Calculated properties

NO adsorbate on the clean (110) face of rutile-structured SnO2 (molecular adsorbate, areal density 0.78 nm⁻²) was studied in r2SCAN+rVV10 (remark: a self-trapped state could be lower; the gap nearly closes, so it's sensitive to the cell and method), where its adsorbate net charge from Bader analysis equals 0.30 e, its change in vacuum level on adsorption equals -0.87 eV and its modulus of the adsorbate's Hirshfeld-projected spin magnetic moment equals 0.01 Bohr magnetons.
CH3CH2I on Ru(0001) with 9.8 preadsorbed O atoms per nm² (1.02 nm² surface supercell) was studied in rev-vdW-DF2, where its q_ads (Bader) equals 0.32 e, its ΔΦ (after minus before adsorption) equals -1.20 eV and its highest harmonic wavenumber of the adsorbate equals 3079 cm-1.